DFT results

According to DFT-r2SCAN, an O atom (bonded to 1 In and 3 Ga at 1.84 to 2.33 Å) in amorphous InGaZnO4 (cooled at 3 K/ps) (defect-free, quenched sample 8) (remark: such values missed their lab check; a learned potential made the glass) has a quadrupole coupling C_Q of ¹⁷O of 3.51 MHz and a field-gradient asymmetry η of 0.27.
According to HSE06-D3//r²SCAN+rVV10, HBr on non-crystalline SiO₂ with 4.1 F per nm² (molecular adsorbate, areal density 0.69 nm⁻²) (remark: not checked against measurements; one small patch, and a learned potential made the glass; the surface is metastable, as it has a lower form) has an adsorption energy (negative if bound) of -0.36 eV.